crystal	space group	method	formation enthalpy [eV per atom]
Zr4Ta2C5	C2/m, No. 12	DFT (PBEsol)	-0.88